{"compound": "AlP", "space_group": "F-43m", "system": "cleavage on the (100) plane, cut between atomic planes 1.37 Å apart, with Al outermost on one side and P on the other", "method": "r²SCAN", "cleavage stress σ at an opening of 1.05 Å (unrelaxed) [GPa]": 31.4, "cleavage stress σ at an opening of 1.4 Å (unrelaxed) [GPa]": 23.1, "cleavage stress σ at an opening of 1.9 Å (unrelaxed) [GPa]": 11.0, "cleavage stress σ at an opening of 2.6 Å (unrelaxed) [GPa]": 3.67, "cleavage stress σ at an opening of 3.6 Å (unrelaxed) [GPa]": 1.28}
{"compound": "pristine β-Si₃N₄(0001)", "system": "band of the antisymmetric C-H stretch of CH3 bonded to N (the 2nd highest in wavenumber of 3 such; one mode per cell) at the reacting site after the step SiMe3(NMe2) → SiMe3* + NMe2*, slab model with a cell area of 1.5 nm²", "method": "rev-vdW-DF2", "remark": "the product may have lower forms", "mean bond distance of the stretching bonds [angstrom]": 1.101}
{"compound": "a-Ga-Zn-O (cation ratio Ga:Zn = 1:1)", "system": "O atom (bonded to 2 Ga and 1 Zn at 1.81 to 2.01 Å), defect-free, melt-quenched sample 4", "method": "HSE06 on r2SCAN geometries", "remark": "such values missed their lab check; a learned potential made the glass; the sign means little, as η is near 1", "C_Q(¹⁷O) [MHz]": 5.07}
{"compound": "hexagonal La2O3", "space_group": "P-3m1", "system": "Sr on La's site next to interstitial H, charge -1, spin 1/2, about Cs symmetry, nucleus: O with 4 La at 2.34 to 2.45 Å and 1 H at 2.50 Å, 2.5 Å from the atom with the most spin, mean of 3 alike", "method": "DD-PBE0 on HSE06 geometries", "remark": "this charge is never the stable one", "¹⁷O Fermi contact term [MHz]": -10.1, "A_dip(¹⁷O) (A∥ = A_iso + 2A_dip) [MHz]": -8.72, "e²qQ/h for ¹⁷O [MHz]": -0.47, "spin-up minus spin-down electron count in the atom's Voronoi cell [electrons]": 0.048}
{"compound": "cluster of 5 Sb atoms on adsorbate-free Ge(100) in the p(2×2) buckled-dimer reconstruction", "system": "best structure from the search, no reaction with the substrate", "method": "GGA-PBEsol", "remark": "the same calculation in r2SCAN+rVV10 missed its lab check; may include a change of the surface itself", "per-atom atomisation energy of the adsorbed cluster into gas-phase atoms, leaving the clean slab [eV]": 3.29, "fragmentation energy into adsorbed clusters of 3 and 2 atoms [eV]": -0.21}
{"compound": "AlN(0001) with 0.75 F per top-layer Al atom", "system": "Cl atom (bonded to Zr, and to Al of the surface; one of 2 alike) of intact adsorbed ZrCl4, adsorbate coverage of 1.00 per nm²", "method": "r2SCAN ΔSCF on r2SCAN+rVV10 geometries", "remark": "not checked against measurements; the slab has an unscreened polarization field; a bond of the surface opens", "Cl 2p3/2 binding energy shift relative to Cl bonded to Zr in gas-phase ZrCl₄ [eV]": -0.42, "initial-state contribution to the chlorine 2p3/2 chemical shift from chlorine bonded to zirconium in ZrCl₄ vapour [eV]": 0.66, "screening contribution to the Cl 2p3/2 binding energy shift with respect to Cl bound to Zr in gaseous ZrCl₄ [eV]": -1.08}
{"compound": "polar o-Hf₀.₅Zr₀.₅O₂ co-doped on the cation sublattice with La (12.5%) and Mo (6.25%)", "system": "0 GPa, Hf₁₃Zr₁₃La₄Mo₂O₆₄ quasirandom supercell, single configuration, single domain, 1-axis on the long axis, 3-axis on the polarization vector as defined from cubic fluorite", "method": "r²SCAN", "remark": "not checked against measurements; uncertain, as one strain is very soft", "d33 [pm/V]": -3.8, "d31 [pm/V]": -14.1, "d32 [pm/V]": 1.1, "d15 [pm/V]": -7.7, "d24 [pm/V]": 8.2}
{"compound": "hydroxylated wurtzite ZnO(0001), with 5.6 bridging OH per nm²", "system": "surface Zn atom (bonded to 3 O, and to N of the adsorbate; 1.1 Å below the adsorbate-free surface's top heavy atom; one of 2 alike) beside the adsorbed product of the step O-H* + ZrCp(NMe2)3 → O-Zr(C5H5)(NMe2)2* + HNMe2, coverage 0.92 per nm²", "method": "PBEsol ΔSCF on r2SCAN+rVV10 geometries", "remark": "its lab check passed, but had no case like this; the slab has an unscreened polarization field; the slab's own field lowers the top's lines by roughly 0.2 eV against the substrate's; the product may have lower forms", "Zn 2p3/2 BE shift from the substrate signal [eV]": 0.00}
{"compound": "ZnTe", "space_group": "F-43m", "system": "P on Te's site next to a vacancy of Zn, in its lowest form at each charge", "method": "HSE", "remark": "the pair may not be bound; not checked against measurements", "relaxation volume (charge state -3, electron reservoir at the VBM) [Å3]": -29.8, "trace of the relaxation volume tensor for q = -3, E_F at the CBM [Å3]": -82.3, "dE_f/dε_∥ ((001) biaxial strain, tension positive, charge state -3, E_F = E_VBM) [meV/%]": 82, "dE_f/dε for uniaxial stress ∥ [110] (ε > 0 in tension, q = -3, E_F = E_VBM, min. over orientations) [meV/%]": 37, "formation energy change per unit tensile strain under [110] uniaxial stress, highest value over orientations, q = -3, E_F at the valence band maximum [meV/%]": 44}
{"compound": "perovskite SrTiO3 with 4 Ba for Sr in 8 formula units", "system": "one quasi-random cell, (110) film at 0% biaxial strain, space group Cc", "method": "GGA-PBEsol", "remark": "not checked against measurements; for one orientation of the dopants", "energy cost of straining the stress-free cell [meV per formula unit]": -0.2, "avg. in-plane stress (tensile +, compressive −) [GPa]": 0.1}
{"compound": "clean Mo(110)", "system": "Si atom (bonded to H and Cl, and to 3 Mo of the surface) of intact adsorbed SiH3Cl, adsorbate coverage of 0.89 per nm²", "method": "r2SCAN on r2SCAN+rVV10 geometries", "remark": "at best metastable, as a reacted form is lower", "ground-state Bader charge of Si [e]": 1.59, "q_Bader(Si) with the core hole (hole charge included) [e]": 0.57, "Bader electrons gained by the adsorbate upon core-hole creation (overestimates the charge transfer)": 1.50}
{"compound": "O vacancy with added N near the amorphous ZrO₂/amorphous Al₂O₃ interface", "system": "distance from interface 1 into the amorphous Al₂O₃: 0.1 Å", "method": "HSE", "remark": "one site in one model; includes a wider rearrangement of the stack; not checked against measurements", "binding energy of N relative to a free N atom (positive if bound), charge state -1 before and after binding [eV]": 8.73, "E_b(N) at E_F = E_C of a-ZrO₂ (vs. free N atom, E_b > 0 means bound) [eV]": 8.73}
{"compound": "(001)-oriented polar orthorhombic Hf₀.₅Zr₀.₅O₂ (space group Pca2_1) between short-circuited titanium-terminated TiN(111) electrodes", "system": "8 cation planes thick, ordered alloy, rock-salt TiN strained to fit the film, abrupt single-domain model, polarization counted from cubic fluorite, with Nb in place of all the outermost cations and 1/2 O added for each outermost cation at its top interface, at the bottom electrode", "method": "PBEsol on r2SCAN+rVV10 geometries", "remark": "the same calculation in r2SCAN+rVV10 missed its lab check; includes any change in the interface's bonding", "change in electron barrier height on polarisation reversal (pointing away from the electrode minus towards it) [eV]": 0.55}
{"compound": "H_i defect in amorphous In-W oxide, cation ratio In:W = 14:1", "system": "sample-averaged value", "method": "r²SCAN", "remark": "a learned potential made the glass; the activation energy is too high, to judge by measurements on In-Ga-Zn oxides", "long-range migration barrier from the lowest-energy site, charge state +1 [eV]": 1.32}
{"compound": "4H-SiC slab with SiO₂-covered polar surfaces", "system": "O atom (bonded to 2 Si at 1.65 Å with an angle of 164°; 2.6 Å from the defect's centre; 2.4 Å into the amorphous SiO2 from the interface at the Si face (0001) of 4H-SiC) at a Si dangling bond (backed by three C) with added SH (charge +1; spin moment 1 μB; 0.7 Å into the amorphous SiO2 from the interface at the Si face (0001) of 4H-SiC) in a stack", "method": "HSE", "remark": "one small model of the interface", "ground-state O partial charge from intrinsic atomic orbitals [e]": -0.87}
{"compound": "hydroxylated monoclinic ZrO₂(001) slab carrying 7.5 bridging OH groups per square nanometer", "system": "band of the O-H stretch of OH bonded to two Zr (one mode per cell) at the reacting site before the step O-H* + SiMe3(NMe2) → O-SiMe3* + HNMe2, slab model with a cell area of 1.1 nm²", "method": "r2SCAN+rVV10", "remark": "such values missed their lab check in r2SCAN+rVV10", "harmonic vibrational wavenumber ν̃ [cm⁻¹]": 3812, "0→1 transition wavenumber (Morse oscillator estimate) [cm⁻¹]": 3626, "harmonic vibrational frequency upon H-to-D isotopic substitution [cm⁻¹]": 2774}